| crystal | method | remark | thermodynamic threshold energy at 0 K [eV] |
|---|---|---|---|
| the gas-phase ion-pair formation e⁻ + HfO(OH)2 → Hf(OH)2⁺ + O⁻ + e⁻ | B2GP-PLYP-D3(BJ)//ωB97X-D3(BJ) | not checked against measurements | 12.12 |
| gas-phase dissociative ionization e⁻ + GaMe(NH2) → GaMe + NH2⁺ + 2 e⁻ | PBE0-D3(BJ)//ωB97X-D3(BJ) | not checked against measurements | 13.21 |